{"compound": "amorphous Ba0.6La0.4O1.2 on InGaAs2", "method": "r2SCAN", "remark": "a learned potential made the glass; this method failed its lab check", "mass density of the insulator [g/cm^3]": 5.154, "optical dielectric constant of the insulator": 3.582}
{"compound": "interface between amorphous Hf0.9Be0.1O1.9 and GaN", "method": "r2SCAN", "remark": "a learned potential made the glass", "mass density of the insulator [g/cm^3]": 8.677, "optical dielectric constant of the insulator": 4.066}
{"compound": "interface between amorphous Al2Si2O7 and InGaAs2", "method": "r2SCAN", "remark": "a learned potential made the glass; this method failed its lab check", "mass density of the insulator [g/cm^3]": 2.375, "optical dielectric constant of the insulator": 2.264}
{"compound": "amorphous La1O0.91N0.39 on InSb", "method": "r2SCAN", "remark": "a learned potential made the glass; this method failed its lab check", "mass density of the insulator [g/cm^3]": 5.761, "optical dielectric constant of the insulator": 4.998}
{"compound": "interface between amorphous HfSiO4 and 1L-MoS2", "method": "r2SCAN", "remark": "a learned potential made the glass; this method failed its lab check", "mass density of the insulator [g/cm^3]": 5.170, "optical dielectric constant of the insulator": 2.932}
{"compound": "amorphous Ga0.6Si0.4O1.46N0.16 on 4H-SiC", "method": "r2SCAN", "remark": "a learned potential made the glass", "mass density of the insulator [g/cm^3]": 3.484, "optical dielectric constant of the insulator": 2.761}
{"compound": "interface between amorphous Y0.6B0.4O1.5 and 4H-SiC", "method": "r2SCAN", "remark": "a learned potential made the glass", "mass density of the insulator [g/cm^3]": 4.194, "optical dielectric constant of the insulator": 3.254}
{"compound": "interface between amorphous Si0.8Al0.2O1.38N0.35 and 1L-MoS2", "method": "r2SCAN", "remark": "a learned potential made the glass; this method failed its lab check", "mass density of the insulator [g/cm^3]": 2.407, "optical dielectric constant of the insulator": 2.462}
{"compound": "interface between amorphous In0.7Lu0.3O0.91N0.39 and GaN", "method": "r2SCAN", "remark": "a learned potential made the glass", "mass density of the insulator [g/cm^3]": 7.467, "optical dielectric constant of the insulator": 5.345}
{"compound": "interface between amorphous Sc0.8Ti0.2O0.97N0.42 and SiGe", "method": "r2SCAN", "remark": "a learned potential made the glass; this method failed its lab check", "mass density of the insulator [g/cm^3]": 3.683, "optical dielectric constant of the insulator": 5.252}
{"compound": "amorphous B0.5Mg0.5O0.91N0.23 on 4H-SiC", "method": "r2SCAN", "remark": "a learned potential made the glass", "mass density of the insulator [g/cm^3]": 2.307, "optical dielectric constant of the insulator": 2.540}
{"compound": "interface between amorphous GexSi1−xO2 (x = 0.7) and 4H-SiC", "method": "r2SCAN", "remark": "a learned potential made the glass", "mass density of the insulator [g/cm^3]": 3.104, "optical dielectric constant of the insulator": 2.358}
{"compound": "amorphous MgSiO3 on 4H-SiC", "method": "r2SCAN", "remark": "a learned potential made the glass", "mass density of the insulator [g/cm^3]": 2.592, "optical dielectric constant of the insulator": 2.401}
{"compound": "amorphous Al2Mg2O5 on InSb", "method": "r2SCAN", "remark": "a learned potential made the glass; this method failed its lab check", "mass density of the insulator [g/cm^3]": 2.834, "optical dielectric constant of the insulator": 2.681}
{"compound": "interface between amorphous Be0.9Si0.1O1.1 and GaN", "method": "r2SCAN", "remark": "a learned potential made the glass", "mass density of the insulator [g/cm^3]": 2.351, "optical dielectric constant of the insulator": 2.562}
{"compound": "amorphous Y0.6Er0.4O1.5 on SiGe", "method": "r2SCAN", "remark": "a learned potential made the glass; this method failed its lab check", "mass density of the insulator [g/cm^3]": 6.437, "optical dielectric constant of the insulator": 3.768}
{"compound": "interface between amorphous Ge0.6Ga0.4O1.8 and 4H-SiC", "method": "r2SCAN", "remark": "a learned potential made the glass", "mass density of the insulator [g/cm^3]": 3.872, "optical dielectric constant of the insulator": 2.729}
{"compound": "interface between amorphous BeO and 1L-MoS2", "method": "r2SCAN", "remark": "a learned potential made the glass; this method failed its lab check", "mass density of the insulator [g/cm^3]": 2.383, "optical dielectric constant of the insulator": 2.650}
{"compound": "amorphous B0.7Ca0.3O1.35 on 4H-SiC", "method": "r2SCAN", "remark": "a learned potential made the glass", "mass density of the insulator [g/cm^3]": 2.065, "optical dielectric constant of the insulator": 2.259}
{"compound": "amorphous Hf0.9Y0.1O1.67N0.19 on 4H-SiC", "method": "r2SCAN", "remark": "a learned potential made the glass", "mass density of the insulator [g/cm^3]": 8.732, "optical dielectric constant of the insulator": 4.372}
{"compound": "amorphous B1O1.29N0.14 on 4H-SiC", "method": "r2SCAN", "remark": "a learned potential made the glass", "mass density of the insulator [g/cm^3]": 1.561, "optical dielectric constant of the insulator": 2.032}
{"compound": "amorphous Hf0.9Al0.1O1.95 on 4H-SiC", "method": "r2SCAN", "remark": "a learned potential made the glass", "mass density of the insulator [g/cm^3]": 8.418, "optical dielectric constant of the insulator": 3.997}
{"compound": "amorphous In0.7Ti0.3O1.2N0.3 on 4H-SiC", "method": "r2SCAN", "remark": "a learned potential made the glass", "mass density of the insulator [g/cm^3]": 5.625, "optical dielectric constant of the insulator": 5.136}
{"compound": "amorphous Pr0.6Mg0.4O1.3 on GaN", "method": "r2SCAN", "remark": "a learned potential made the glass", "mass density of the insulator [g/cm^3]": 5.378, "optical dielectric constant of the insulator": 3.788}